First-principles data

Compound	Symmetry	Method	Debye temperature from elastic constants [K]
ordered Hf₀.₅Zr₀.₅Si₀.₅Ge₀.₅O₄	I4̄	DFT-PBEsol	581.6